diamond cubic silicon [Fd-3m, no. 227], substitutional gold dopant next to a substitutional nitrogen dopant, charge 0, spin 1, about C3v symmetry, nucleus: Si with 4 Si at 2.35 to 2.36 Å, 7.7 Å from the atom with the most spin, mean of 6 alike by HSE06 (remark: the ground state is unsure; the isotropic part lacks core polarization) => ²⁹Si isotropic hyperfine coupling constant -3.85 MHz, b(²⁹Si) (A∥ = a + 2b) -1.05 MHz
beta-Si3N4 [P63/m], B on Si's site next to O on N's site, charge -1, spin 1/2, on the N site with 3 Si at a mean 1.74 Å, about C1 symmetry, nucleus: Si with 4 N at 1.72 to 1.76 Å, 3.1 Å from the atom with the most spin by PBEsol on HSE06 geometries (remark: this charge is never the stable one; the isotropic part lacks core polarization) => ²⁹Si isotropic hyperfine coupling constant -99.6 MHz, b(²⁹Si) (A∥ = a + 2b) -3.89 MHz
3C-silicon carbide, nitrogen in an interstitial position, 3C polytype, charge 0, spin 1/2, about C2v symmetry, nucleus: Si with 1 N at 1.70 Å and 3 C at 1.85 to 1.90 Å, 2.52 Å from the atom with the most spin, mean of 2 alike by HSE06 (remark: the isotropic part lacks core polarization) => ²⁹Si isotropic hyperfine coupling constant -75.8 MHz, b(²⁹Si) (A∥ = a + 2b) -4.55 MHz
alpha-quartz silicon dioxide [P3_221, no. 154], tin-on-silicon substitution next to an oxygen self-interstitial, charge +1, spin 1/2, about C1 symmetry, nucleus: Si with 4 O at 1.60 to 1.62 Å, 3.5 Å from the atom with the most spin by DD-PBE0 on HSE06 geometries (remark: the isotropic part lacks core polarization) => ²⁹Si isotropic hyperfine coupling constant 0.53 MHz, b(²⁹Si) (A∥ = a + 2b) -0.30 MHz
sinoite (disilicon dinitride oxide), zinc-on-silicon substitution, charge +1, spin 3/2, about C1 symmetry, nucleus: Si with 1 O at 1.61 Å and 3 N at 1.70 to 1.75 Å, 3.36 Å from the atom with the most spin, mean of 3 alike by r²SCAN on HSE06 geometries (remark: not fully relaxed; the isotropic part lacks core polarization) => ²⁹Si isotropic hyperfine coupling constant 9.21 MHz, b(²⁹Si) (A∥ = a + 2b) 0.12 MHz
zinc-blende Si0.5Ge0.5, germanium vacancy next to fluorine in an interstitial position, an ordered alloy, charge -2, spin 1/2, about Cs symmetry, nucleus: Si with 4 Ge at 2.41 to 2.45 Å, 2.45 Å from the atom with the most spin, mean of 2 alike by PBEsol on HSE06 geometries (remark: the isotropic part lacks core polarization) => ²⁹Si isotropic hyperfine coupling constant -28.2 MHz, b(²⁹Si) (A∥ = a + 2b) -5.09 MHz